Computed values

Q: What does HSEsol give for Ti6In2N in P4/mmm?
A: The electronic density of states near the Fermi level (within about 0.4 eV) is 0.785 states/eV per atom.

Q: What does DFT (LDA) give for a silver-for-platinum substitution (Ag_Pt) (next to 12 Pt) in PdPt₇ in Fm3̄m (on 1 of 28 sublattice sites)?
A: The electronic density of states near the Fermi level (within about 0.4 eV) is 1.533 states/eV per atom.

Q: What does HSE12 give for a bismuth-for-antimony substitution (Bi_Sb) in NbSiSb in P4/nmm (on 1 of 8 sublattice sites)?
A: The electronic density of states near the Fermi level (within about 0.4 eV) is 0.147 states/eV per atom.

Q: What does DFT-r2SCAN give for SnIn₁₂Ca₃ in P4/mmm?
A: The electronic density of states near the Fermi level (within about 0.4 eV) is 0.454 states/eV per atom.

Task: estimate the WC result for a zirconium-for-titanium substitution (Zr_Ti) in In₅Ti₂ in P4/mbm (x_Zr = 25%).
Answer: electronic density of states near the Fermi level (within about 0.4 eV) 0.655 states/eV per atom

Q: What does DFT-HSE06 give for Ta substituting for W (next to 4 Mo and 4 W) in NbW2Mo in F-43m (1 in 16) (remark: doubtful)?
A: The electronic density of states near the Fermi level (within about 0.4 eV) is 0.414 states/eV per atom.

Task: estimate the DFT-PBEsol result for an antimony-for-molybdenum substitution (Sb_Mo) in WC-type MoN (x_Sb = 12.5%).
Answer: electronic density of states near the Fermi level (within about 0.4 eV) 0.508 states/eV per atom

Q: What does BEEF-vdW give for Pt2Ge in P31m?
A: The electronic density of states near the Fermi level (within about 0.4 eV) is 0.236 states/eV per atom.